Simulation summary

Compound, Symmetry, Case, Method, Remark, Result
In3Al5N8, "Cm, no. 8", "neutral vacant nitrogen site (Vac(N)) (site 1 of 8), supercell size: 48 atoms, reference: pure elements", DFT (PBEsol), -, E_f 2.83 eV
ZnIn2, "Fm-3m, no. 225", "mercury substituting for indium (Hg(In)), 1-in-16 replacement", optPBE-vdW, doubtful: it includes the strain energy of another functional's geometry, ΔE_sub 0.08 eV
K2AsHF6, P1, "neutral F vacancy (site 4 of 6), 30-atom cell", DSH, -, calculated energy separation between the highest filled and lowest empty states 5.607 eV; total spin magnetic moment of the cell 1 μB; highest spin magnetic moment among all atomic sites 0.173 μB
InAl3N2P2, P3m1, -, r2SCAN meta-GGA, -, unit cell dimension a 3.517 Å; lattice constant c 12.04 Å
Zr5Ti3Pd2Au2, Imm2, -, HSE06 hybrid DFT, -, calculated E_gap 0.00 eV
GaAl4PAs4, Cm, "(010) surface, 6.0 Å film", r2SCAN meta-GGA, -, calculated minimum direct band gap 0.878 eV
Cr4Ni(010) slab, "Fmmm, no. 69", film 7.7 angstroms in thickness, r2SCAN meta-GGA, -, E_vac − E_F 4.87 eV
Ti4CoZn3, P4/mmm, -, r2SCAN meta-GGA, -, C33 156.5 GPa; C44 19.98 GPa; Poisson's ratio (Voigt–Reuss–Hill average) 0.394; longitudinal wave speed c_L in a polycrystal 5.330 km/s; transverse sound velocity v_t of the polycrystalline aggregate 2.228 km/s; Debye temperature (elastic) 307.1 K
Zr3Ti3CoSe2, "P-62m, no. 189", -, DFT (PBEsol), -, E_f -0.82 eV atom⁻¹
CaPtGa, "P-6m2, no. 187", "neutral vacant platinum site (Vac(Pt)), 36-site supercell", DFT (PBEsol), -, density of states N(E) averaged over approximately E_F ± 0.4 eV 0.561 states/eV per atom
Ba2LaRh, P4/nmm, -, vdW-DF-cx, doubtful: it includes the strain energy of another functional's geometry, E_f -0.21 eV atom⁻¹
Mo2Ir3B5, Imm2, "neutral B vacancy (site 3 of 3), 50-atom cell, from the pure elements", r2SCAN meta-GGA, -, E_f 2.55 eV